First-principles data

We ran r2SCAN+rVV10 on Na3AgBr4 (space group Pm-3m) and found that its electrons per atom (filled shells, Ag 4d) is 9.9, its band centre from the valence band top (filled shells, Ag 4d) is -2.44 eV, its electrons per atom (filled shells, Br 4p) is 5.7 and its band centre from the valence band top (filled shells, Br 4p) is -2.51 eV. When InBiCa2O6 (space group P2_1/c) is calculated with r²SCAN, the electrons per atom (filled shells, In 5p) is 0.7, the band centre from the valence band top (filled shells, In 5p) is -2.63 eV, the electrons per atom (filled shells, O 2p) is 5.1 and the band centre from the valence band top (filled shells, O 2p) is -1.36 eV.